Task: estimate the r2SCAN meta-GGA result for NiAlSi (space group P3m1).
Answer: density ρ 4.57 g/cm^3, energy relative to competing phases 25 meV per atom, energy of cohesion 4.81 eV atom⁻¹ and DOS at the Fermi level 0.31 per eV per atom

Q: What does r2SCAN meta-GGA give for YSc4N5 (space group R-3m)?
A: The density ρ is 4.68 g/cm^3, the energy relative to competing phases is 40 meV per atom and the energy of cohesion is 6.51 eV atom⁻¹.

Q: What does r2SCAN meta-GGA give for AuGaO2 (space group R-3m)?
A: The density ρ is 10.26 g/cm^3, the energy relative to competing phases is -3 meV per atom and the energy of cohesion is 4.28 eV atom⁻¹.

Task: estimate the r2SCAN meta-GGA result for La2Y8HgN10 (space group I4/mmm).
Answer: density ρ 6.44 g/cm^3, energy relative to competing phases 36 meV per atom, energy of cohesion 5.99 eV atom⁻¹ and DOS at the Fermi level 0.13 per eV per atom